Task: estimate the PET-OMat, quasi-harmonic to first order, on a structure that the potential relaxed and DFT didn't result for the yttrium ruthenium silicide YRu2Si2 [I4/mmm].
Answer: thermal expansion along c at 300 K by a learned potential 11.2 10⁻⁶/K

Q: What does DFT-r2SCAN give for the Li-Mg-Pt compound LiMgPt2 [Imm2]?
A: The magnetic moment is 0.00 μB per atom.